Ba₃ZrTi₂O₉ (barium zirconium titanium oxide) (space group Cmmm), P = 6 GPa
functional: DFT-PBEsol
mh* (harmonic average over directions): 1.256 mₑ

Sn₄GeTe₅ (space group I4)
functional: DFT-r2SCAN
mh* (harmonic average over directions): 0.113 mₑ

Na₂ZnSiSe₄ (space group I4̄), P = 6 GPa
functional: MS2
mh* (harmonic average over directions): 0.520 mₑ

RaCaScPO₆ (space group F4̄3m)
functional: DFT-PBEsol
remark: doubtful
mh* (harmonic average over directions): 1.579 mₑ

C₈H₃₂N₄O₁₆P₄ (space group I4̄), P = 4 GPa
functional: optB86b-vdW
remark: doubtful
mh* (harmonic average over directions): 5.678 mₑ

C₆H₂Cl₂O₄ (space group P2₁/c)
functional: PBEsol+D3(BJ)
mh* (harmonic average over directions): 2.101 mₑ

YGeTaO₆ (space group P312), (0001) in-plane biaxial strain of -3%
functional: DFT-PBEsol
mh* (harmonic average over directions): 1.958 mₑ
median optical transition energy E_med: 8.760 eV
elastic strain energy: 24.83 meV atom⁻¹
average in-plane normal stress (+ tensile, − compressive): -10.86 GPa

Ba₄Sn₂SO₇ (space group C2/m)
functional: DFT-r2SCAN
remark: doubtful
mh* (harmonic average over directions): 1.016 mₑ